DFT results

With PBEsol+DMFT, we obtain for Pd3Te8 (R-3) (uniaxial strain ε = +0.8% along [0001]) a maximum long-time d-shell magnetic moment in the paramagnetic phase of 0.032 μ_B, a highest instantaneous on-site magnetic moment of the d electrons of 0.792 μ_B and a quasiparticle mass renormalisation of 1.021. Calculations on VZr2Sb (P4/mmm) (same cell size and shape as Zr2NbSb) with PBEsol+DMFT yield a maximum long-time d-shell magnetic moment in the paramagnetic phase of 1.002 μ_B, a highest instantaneous on-site magnetic moment of the d electrons of 2.082 μ_B and a quasiparticle mass renormalisation of 1.663. With PBEsol+DMFT, we obtain for W2NbTa (Pmmm) (+1.5% biaxial strain parallel to (001)) a maximum long-time d-shell magnetic moment in the paramagnetic phase of 0.047 μ_B, a highest instantaneous on-site magnetic moment of the d electrons of 1.708 μ_B and a quasiparticle mass renormalisation of 1.025. Calculations on ZrRu2N (P4/nmm) with PBEsol+DMFT yield a maximum long-time d-shell magnetic moment in the paramagnetic phase of 0.433 μ_B, a highest instantaneous on-site magnetic moment of the d electrons of 1.633 μ_B and a quasiparticle mass renormalisation of 1.442.